Calculated properties

atomic chlorine (one atom) on free-standing perfect graphene
functional: transition-state theory on RPBE-D3(0) on r2SCAN+rVV10 geometries
remark: not checked against measurements; bonds of the sheet break open; the atom probably desorbs more easily than it passes; rough, by a factor of ten or more; no tunnelling
log10 of the jump frequency in s⁻¹ from the landing site over the through-membrane barrier at 25 °C: -206.8
log10 of the jump frequency in s⁻¹ from the landing site over the through-membrane barrier at 400 °C: -85.7

a-InGaO (In:Ga = 3:1), Ga atom (bonded to 4 O at 1.82 to 1.92 Å), sample 5, generated by quenching, no defect introduced
functional: LAK on r2SCAN geometries
remark: such values missed their lab check; a learned potential made the glass
⁷¹Ga NMR quadrupolar coupling parameter C_Q: 21.8 MHz

clean Si(001)-2×1, band of the antisymmetric Si-Cl stretch of Cl bonded to Si (2 modes per cell) at the reacting site after the step SiHCl3(g) → SiCl3* + H* (at the two atoms of one dimer (bare Ge and bare Ge)), 2.4 nm² cell
functional: rev-vdW-DF2
remark: not checked against measurements; the product may have lower forms
per-cell infrared absorption intensity for light polarized normal to the surface: 30 km/mol

3C-GaP, V_P, net spin moment: 0 μB for charge -1, 1 μB for charge -2
functional: DD-r2SCAN
remark: one charge is never the lowest (negative U); such values missed their lab check
emission bandwidth at 0 K for hole capture by a center of charge -2: 0.18 eV